- O2Ti [P42/mnm], rutile structure, shear on the (110) plane in the [001] direction, remaining stresses relaxed to zero: RPBE Cauchy shear stress at 1.4% shear strain 1.56 GPa
- diamond cubic Si [Fd-3m], Ge on Si's site next to interstitial Cl, net spin 0 μB at charge +1 and 1 μB at charge 0: HISS (remark: the pair isn't bound at some charges; such values missed their lab check) Franck-Condon photoionization energy for electron release from charge 0 0.30 eV, vertical emission energy for radiative hole capture at charge state 0 1.12 eV